Calculated properties

DD-r²SCANH run on Rb2PbCd2Se4 (space group C2/m) finished: calculated band gap = 2.43 eV
DD-RSH-CAM run on cubic CaSiO3 perovskite (space group Pm-3m) finished: calculated width of the largest electronic gap close to EF = 7.635 eV, calculated energy gap between occupied and unoccupied states = 7.635 eV